First-principles data

When interstitial H near the interface of amorphous Al2O3 on β-Ga2O3(-201) (0.0 Å into the β-Ga2O3 from interface 2, bonded to 1 O at charge +1, bonded to 1 Ga at charge -1) is calculated with DFT-HSE06 (remark: one site in one model; a metastable level; the H stays a proton, with its electrons on the stack's own atoms; its depth differs with its charge; this method missed its lab check; includes rebonding), the vertical level above valence band of β-Ga2O3 (charge -1 to 0) is 0.79 eV, the reorganization energy in the final charge state, q = -1 → 0 is 2.16 eV and the mass-weighted structural difference between the equilibrium geometries in charge states 0 and -1 is 4.9 amu^½ Å.